{"formula": "MgAu2Sn", "sg": "P4/mmm", "case": "neutral interstitial B atom, 32-atom supercell, referenced to the pure elements", "xc": "r2SCAN meta-GGA", "formation energy [eV]": 2.3}
{"formula": "Ca2CuZn4Ge3", "sg": "P-4m2", "case": "neutral Ge vacancy (4-fold site), 30-atom supercell, referenced to the pure elements", "xc": "DFT (PBEsol)", "formation energy [eV]": 1.3}
{"formula": "Ca2Cr3O8", "sg": "C2/m", "case": "neutral Cr on the Ca site, 26-atom supercell, referenced to the pure elements", "xc": "HSE06 hybrid DFT", "remark": "doubtful: it includes the strain energy of another functional's geometry", "formation energy [eV]": 3.1}
{"formula": "ZnGa3Al12", "sg": "P4/mmm", "case": "neutral Al vacancy (site 2 of 5), 32-atom supercell, referenced to the pure elements", "xc": "MACE-MPA-0 (machine-learned potential)", "formation energy [eV]": 0.4}